Computed values

MACE-MPA-0 (machine-learned potential) run on AlGaPAs in P4̄m2, 4:4 superlattice finished: volume = 22.1 Å³/atom
TPSS run on RhPt in P4/mmm, 1:1 superlattice finished: volume = 14.5 Å³/atom
MACE-MPA-0 (machine-learned potential) run on PdPtGeSi in P21, 2 + 2 superlattice finished: volume = 15.8 Å³/atom
PBEsol run on Fe₂CoNiB₄ in Pmc2₁, 2:2 superlattice finished: volume = 7.7 Å³/atom
SevenNet-0 (machine-learned potential) run on Cd2MnNiS4 in P3m1, 2 + 2 superlattice finished: volume = 22.1 Å³/atom
PBE+D3(BJ) run on TaWSe₂S₂ in P3m1, 4:4 superlattice finished: volume = 19.3 Å³/atom
SevenNet-0 (machine-learned potential) run on Fe₄MnPtPd₂ in Pmmm, 1:1 superlattice finished: volume = 13.0 Å³/atom
PBEsol run on CdMgZn₂Se₄ in P3m1 finished: volume = 24.7 Å³/atom